Task: estimate the DFT (r2SCAN) result for the (001) surface of Ca8PN4 (space group F-43m) (10.5 Å film).
Answer: E_vac − E_F 2.0 eV

Q: What does HISS give for Cu2GaMg3Y3(10-10) surface (space group P-62m) (19.3 Å thick layer)?
A: The E_vac − E_F is 3.2 eV.